First-principles data

[binary-encounter-Bethe (BEB) theory on Hartree-Fock orbitals with an ωB97M-V threshold] gaseous ZrCl(OMe)3, name: chlorotrimethoxozirconium (remark: not checked against measurements; Hartree-Fock's electronic state may differ from DFT's): peak electron-impact TICS = 19.7 Å², electron ionization (EI) cross-section peak energy = 82 eV
[binary-encounter-Bethe (BEB) theory on Hartree-Fock orbitals with an ωB97M-V threshold] gaseous SnH(NMe2), name: (dimethylamido)hydridotin (remark: not checked against measurements): peak electron-impact TICS = 12.6 Å², electron ionization (EI) cross-section peak energy = 65 eV